ilmenite-type MnGeO3 (space group R-3), -2.4% uniaxial strain along [0001] by HSE → magnetic moment per atom 0.00 Bohr magnetons per atom
La2Mn3Ir3Ge4 (space group P2/m), +1.5% biaxial strain in the (001) plane, other dimensions held by r²SCAN → magnetic moment per atom 0.77 Bohr magnetons per atom
VSn2S6, 2D form, +2% biaxial strain in its plane by GGA-PBEsol (remark: doubtful) → magnetic moment per atom 0.11 Bohr magnetons per atom
hexagonal TiTa2CN2 (space group P-6m2), on the lattice of TiW2CN2 by DFT-LDA → magnetic moment per atom 0.00 Bohr magnetons per atom